Q: What does ωB97M-V/SMD//B3LYP-D4 with no outer waters give for [CuF3(H2O)]⁻(aq) (square planar, doublet)?
A: The IAO charge on Cu is 1.48 e, the average intrinsic atomic orbital (IAO) charge per F ligand is -0.85 e, the q_IAO(H2O ligand) is 0.08 e, the highest IAO charge on any H atom is 0.434 e and the integrated spin density on Cu is 0.76.

Task: estimate the r²SCAN-D4/SMD//B3LYP-D4 result for the cleavage of the Si-N bond in Si(NH2)3-N(SiH3)2 (Si3N4 cluster model) by aqueous HF in the presence of acetic acid (3 more waters included explicitly, 1 mol dm⁻³ etchant with its components already associated, proceeds associatively) (remark: this method missed its lab check; in ωB97M-V/SMD it lies below a neighboring minimum, so is no barrier from that side).
Answer: free energy of the hydrogen-transfer transition state TS2 with respect to the isolated reactants at 25 °C -58.6 kJ/mol and Gibbs free energy change at 25 °C from the separated reactants to transition state 4 (H-transfer step) -67.4 kJ/mol